{"compound": "RhPtCu2", "space_group": "R3m, #160", "system": "(11-20) face, 4.0 Å film", "method": "HSE06", "computed E_g [eV]": 0.0}
{"compound": "InGa6P3Sb4", "space_group": "Cm, #8", "system": "neutral vacancy on the P sublattice (site 1 of 3), 42-atom cell, from the pure elements", "method": "PBEsol", "E_f [eV]": 2.5}
{"compound": "FeRhCoGa", "space_group": "F-43m, #216", "system": "(110) face, 8.2 Å film", "method": "optPBE-vdW", "total magnetic moment per atom [μB per atom]": 1.1}
{"compound": "In2PSb", "space_group": "P-1, #2", "method": "PBEsol", "density of states N(E) averaged over approximately E_F ± 0.4 eV [states/eV per atom]": 0.330}
{"compound": "Ge2SeTe", "space_group": "Pmc21, #26", "system": "nanosheet, 1 layer", "method": "HSE12", "ionization energy [eV]": 4.6}
{"compound": "FeAsO4", "space_group": "Pmn21", "system": "Pb substituting for Fe, 1 in 4", "method": "r²SCAN", "remark": "not the ground state", "M_tot per cell [μ_B]": 14.06, "largest single-site spin moment (m_max) [μ_B]": 4.090}
{"compound": "RhZn2Al6", "space_group": "P-62m", "method": "MACE-MPA-0 (machine-learned potential)", "lowest q = 0 optical phonon frequency ν_opt (minus sign if imaginary) [cm-1]": 77.49}
{"compound": "PdNiSn4", "space_group": "P21/c, #14", "system": "(010) face, 13.9 Å film", "method": "r²SCAN", "surface energy [J/m2]": 0.7}
{"compound": "ZrTiGe4O12", "space_group": "C2", "system": "neutral Ge vacancy (site 1 of 2), 36-atom cell, from the pure elements", "method": "PET-OMat-S (machine-learned potential)", "E_f [eV]": 9.3}
{"compound": "Cr4Ni", "space_group": "Fmmm, #69", "system": "(010) face, 7.7 Å film", "method": "HSE12", "work function Φ [eV]": 4.8}
{"compound": "Cu2HgSiS4", "space_group": "Pmn21", "system": "Pt substituting for Hg, 1 in 4", "method": "DD-r2SCANH+SOC", "computed max. energy gap near E_F [eV]": 0.684, "computed occupied-unoccupied gap [eV]": 0.578}
{"compound": "Cs2WBr6", "space_group": "Fm-3m", "system": "(110) surface, 11.2 Å film", "method": "PBEsol", "work function Φ [eV]": 4.4}